bulk InSb (F-43m) in which 6.25% of the antimony sites are occupied by selenium (impurity density 9.0×10²⁰ cm⁻³), periodic array of neutral dopants, at the undoped r2SCAN+rVV10 lattice, no spin-orbit coupling by HSE06 on r2SCAN geometries (remark: this method missed its lab check) -> calculated band gap change of the undoped host at the same electron concentration in a jellium background -0.036 eV
CH2 adsorbed on PF3-precovered Rh(111) with 3.0 PF3 per nm², 1.01 nm² cell by rev-vdW-DF2 -> smallest bond length between C of the adsorbate and Rh of the surface 2.01 Å, smallest bond length between H of the adsorbate and Rh of the surface 1.77 Å, longest C-H bond length in the adsorbate 1.23 Å
amorphous oxide of In and Zn in the atomic ratio 1:5, Zn atom (neighbours O at 1.94, 1.95 and 2.04 Å; nearest metal Zn at 2.76 Å; 1.85 Å from the defect) with the most spin in its sphere at an O vacancy with one H 2.0 Å away (charge 0; as H on metal; the missing O was bonded to 4 Zn; the metals nearest to the vacant site are Zn at 1.9 Å, Zn at 1.9 Å, Zn at 2.3 Å, Zn at 2.4 Å and Zn at 3.4 Å) by HSE06 on r2SCAN geometries (remark: a learned potential made the glass; it may ionize in a larger cell; this form is never the stable one in HSE06) -> Ns↑ − Ns↓ in the atom's PAW sphere 0.055 electrons, l = 1 projected spin population in the atom's PAW augmentation sphere 0.051 electrons, local d spin magnetization in the PAW sphere 0.003 electrons
Mg3CdTe4 in P-43m, palladium interstitial, an ordered alloy by HSE06 hybrid DFT (remark: a lower state may be missing; spin-orbit coupling matters here, and is left out; less sure for a partly filled d or f shell; the host's gap may be too narrow; this method missed its lab check) -> charge-state transition level (+/0) referenced to the VBM 0.47 eV, charge-state transition level (+/0) under the CBM 2.28 eV
bare monoclinic HfO2(001), surface O atom (bonded to 2 Hf, and to Si of the adsorbate; 0.1 Å above the adsorbate-free surface's top heavy atom) beside reacted Si(OEt)4 (split into C6H15O3Si (on Hf and O) and C2H5O (on Hf)), coverage 0.95 per nm² by r2SCAN ΔSCF on r2SCAN+rVV10 geometries (remark: its lab check passed, but had no case like this; the surface is metastable, as it has a lower form; other products may be lower) -> O 1s core ionization energy (relative to the vacuum level of the surface with no adsorbate, calibrated using one experimental peak) 537.37 eV, O 1s BE shift from the substrate signal 1.32 eV, initial-state term of ΔEB(O 1s) relative to the substrate line 0.60 eV, core-hole screening contribution to the O 1s BE shift relative to the substrate signal 0.72 eV
5-coordinated surface site of GaF3 (01-12), ligand transfer F* + B(CH3)3 → CH3* + BF(CH3)2, which hands CH3 to a top Ga atom (originally bonded to 5 F), 2.01 nm² cell by rev-vdW-DF2//r2SCAN+rVV10 (remark: not checked against measurements) -> reactant adsorption energy before reaction (negative means binding) -0.59 eV, net reaction energy including product desorption, relative to the separated reactants -0.17 eV, reaction energy to the adsorbed products, referenced to the separated reactants, excluding desorption -1.07 eV, product desorption energy 0.90 eV
amorphous In-Ga-Zn oxide (In:Ga:Zn = 1:1:4), mean spectrum of 48 random O atoms, defect-free, 1 eV broadening, energy scale calibrated to ZnO's measured peak by LAK with a full core hole on r2SCAN geometries (remark: such values missed their lab check; a learned potential made the glass) -> O K-edge absorption onset at a cross section of 0.25 Mb 531.97 eV, center of mass of the O K-edge XAS spectrum between 528 and 548 eV 538.53 eV, O K-edge NEXAFS peak energy (sole peak) 534.7 eV
a regular Si-Si bond near the interface of SiO2 on relaxed Si0.25Ge0.75(001), 0.7 Å into the Si0.25Ge0.75 from interface 2, total charge 0, reaction: Si-Si + NH3 → Si-NH2 + H-Si by HSE06 hybrid DFT (remark: one path at one site in one model; an end point may not be fully relaxed; more than one step, with one saddle converged; not checked against measurements) -> barrier height for the reverse reaction 2.13 eV
zinc-blende InP, substitutional platinum on the indium site, net spin 3 μB at charge 0 and 2 μB at charge -1 by DD-r2SCAN (remark: the spin is unsure) -> configuration coordinate displacement ΔQ for the 0/-1 transition 3.57 amu^½ Å, peak atomic displacement for the 0/-1 charge-state pair 0.15 Å
ZnO in P63mc, wurtzite structure, in compression along [10-10], other stresses relaxed by RPBE -> compressive true stress σ_true at 12% compressive strain 10.9 GPa, compressive true stress σ_true at 14% compressive strain 11.9 GPa, compressive true stress σ_true at 16% compressive strain 12.1 GPa, compressive true stress σ_true at 18% compressive strain 11.7 GPa
amorphous phase of In-Ga-Zn-O with 1:1:2 cation stoichiometry, Zn atom (bonded to 4 O; 3.07 Å from the defect) at interstitial H (charge +1; as a hydroxyl; nearest metals Zn at 2.5 Å, Zn at 2.5 Å, In at 2.7 Å, In at 2.7 Å and In at 2.7 Å) by LAK on r2SCAN geometries (remark: such values missed their lab check; a learned potential made the glass; includes a lasting rearrangement of the glass) -> C_Q (e²qQ/h) of ⁶⁷Zn 45.0 MHz
Pt2Al3 in P-3m1, substrate-free layer, 2.08 nm thick, parallel to the (0001) plane, 20 atomic layers, both faces Al-terminated and cut 0.97 Å above the next Pt layer, 300 K, current along [1-100] by r2SCAN meta-GGA (remark: not checked against measurements) -> ballistic conductance per unit width G/W 12.4 G₀/nm, ballistic Landauer conductance per cross-sectional area G/A 0.464 ×10¹⁵ S/m², area-normalized ballistic conductance relative to bulk 0.961, conductivity normalised by its bulk value at the same constant τ 0.933
gaseous InF2Cl, name: chlorodifluoroindium by binary-encounter-Bethe (BEB) theory on G0W0 levels//ωB97X-D3(BJ) (remark: not checked against measurements) -> ionization rate constant Kiz for Maxwellian electrons at Te = 2 eV 7.1e-17 m³/s, ionization rate constant Kiz for Maxwellian electrons at Te = 3 eV 8.8e-16 m³/s, ionization rate constant Kiz for Maxwellian electrons at Te = 5 eV 7.7e-15 m³/s, ionization rate constant Kiz for Maxwellian electrons at Te = 10 eV 4.9e-14 m³/s
adsorbate-free Ge(100) with buckled Ge-Ge dimers in a p(2×2) arrangement, surface Ge atom (bonded to 3 Ge, and to Co of the adsorbate; 0.5 Å below the adsorbate-free surface's top heavy atom) beside intact adsorbed CoCp(CO)2, coverage 0.78 per nm² by PBEsol ΔSCF on r2SCAN+rVV10 geometries (remark: its lab check passed, but had no case like this; a 3p hole stands in for the 3d one) -> Ge 3d5/2 core ionization energy (relative to the vacuum level of the surface with no adsorbate, calibrated using one experimental peak) 33.87 eV, Ge 3d5/2 BE shift from the substrate signal 0.05 eV
amorphous oxide of In and Ga in the atomic ratio 1:2, O atom (bonded to 1 In and 2 Ga; 3.21 Å from the defect) at an O vacancy holding one H (charge -1; as H on metal; the missing O was bonded to 1 In and 2 Ga; nearest metals Ga at 1.6 Å, In at 1.7 Å, Ga at 2.1 Å, Ga at 3.2 Å and Ga at 3.8 Å) by r2SCAN meta-GGA (remark: not checked against measurements; a learned potential made the glass; metals trap two of the electrons, and in HSE06 such forms are almost never as stable as charge +1; without the cell's charged background, about 0.2 eV higher per unit of positive charge; with the core hole its sign may differ) -> initial-state ΔBE(O 1s) vs. the O mean in the defect-free film -0.22 eV, O 1s binding energy shift without final-state effects, relative to the same atom in the absence of the defect 0.10 eV
w-AlN, substitutional manganese on the aluminum site, charge +1, spin 3/2, about Cs symmetry, nucleus: Al with 4 N at 1.87 to 1.95 Å, 3.08 Å from the atom with the most spin by HSE06 hybrid DFT -> e²qQ/h of ²⁷Al 7.53 MHz, nuclear quadrupole coupling asymmetry η 0.03, N↑ − N↓ in the atom's Voronoi cell 0.004 electrons, Ns↑ − Ns↓ in the atom's PAW sphere 0.002 electrons, local p-channel spin population (PAW-sphere projection) 0.002 electrons
clean (100) surface of silicon with buckled dimers in a p(2×2) arrangement, one impact of a neutral 50 eV Ar atom, incident along the normal, on a line that passes 1.31 Å from Si 0.7 Å below the top and 0.90 Å from Si 1.4 Å below the top, slab at 0 K, at the moment of the greatest force on the projectile by r2SCAN meta-GGA (remark: not checked against measurements; one trajectory, not a mean) -> potential energy V (zero for the slab at rest with the projectile far away) 19.75 eV
amorphous oxide of In and Zn in the atomic ratio 1:2, Zn atom (bonded to 3 O and 1 H; to 4 O without the defect; 1.67 Å from the defect) at an O vacancy holding one H (charge +1; as H on metal; the missing O was bonded to 5 Zn; nearest metals Zn at 1.9 Å, Zn at 2.0 Å, Zn at 2.1 Å, Zn at 2.4 Å and Zn at 2.5 Å) by r2SCAN meta-GGA (remark: such values missed their lab check; a learned potential made the glass) -> C_Q (e²qQ/h) of ⁶⁷Zn -14.5 MHz, asymmetry parameter of the nuclear quadrupole interaction 0.82
H2O* dissociation into OH* + H* on the Mo(110) surface at an acac coverage of 2.3 nm⁻², 1.75 nm² cell, acac: acetylacetonate by harmonic transition-state theory on optB88-vdW//rev-vdW-DF2 (remark: the same calculation in rev-vdW-DF2 missed its lab check on clean surfaces' barriers; the layer has a lower arrangement that the search missed; the barrier may be too high, as the path starts above the reactants' lowest state; any barrier to entering the layer is left out) -> log10(reaction probability per collision from the gas) at 300 °C, site blocking by the layer ignored -2.2
zinc-blende GaSb, substitutional hydrogen on the antimony site, neutral, H relaxed off the site, like an interstitial beside a vacancy by DFT (PBEsol) (remark: its small supercell probably lowers the symmetry; from a small supercell, whose images affect the defect strongly) -> shortest H–Ga distance among the neighbors of H and of its initial site 1.61 Å, d(H–Ga) for the 2nd closest Ga neighboring H or its starting site 2.81 Å, distance r(H–Ga) to the 3rd nearest of the Ga atoms adjacent to H or to its site before relaxation 2.82 Å, d(H–Ga) for the 4th closest Ga atom among the neighbours of H and of its initial site 3.43 Å, hydrogen–antimony separation (2 closest Sb atoms neighbouring H or its initial position) 3.50 Å
pristine MgO (100) facet, C atom (bonded to 3 H and C; one of 4 alike) of intact adsorbed Hf(NEtMe)4, coverage 0.71 per nm² by HSE06 ΔSCF on r2SCAN+rVV10 geometries (remark: not checked against measurements) -> ΔBE(C 1s) vs. C bonded to 3 H and 1 C in Hf(NEtMe)4(g) -0.84 eV
CH2NCCH on θ-CuAl2(101), Al/Cu termination by detailed balance with unit sticking on RPBE//rev-vdW-DF2 (remark: the same calculation in rev-vdW-DF2 missed its lab check on binding energies) -> log10 of the rate constant for desorption in s⁻¹ at 200 °C 1.9, log10 of the rate constant for desorption in s⁻¹ at 300 °C 4.8, log10 of the rate constant for desorption in s⁻¹ at 400 °C 6.8
ring-closed C(CHC)CCHCHCH adsorbed on the aluminum-terminated (10-11) face of Ni2Al3 by RPBE//rev-vdW-DF2 (remark: the same calculation in rev-vdW-DF2 missed its lab check) -> formation energy ΔEf with respect to gaseous CH4 and H2 9.26 eV
a single Bi adatom on Ru(0001), with a full layer of H in fcc hollows by r2SCAN+rVV10 (remark: this method missed its lab check on barriers) -> minimum activation energy for surface diffusion by hopping 0.999 eV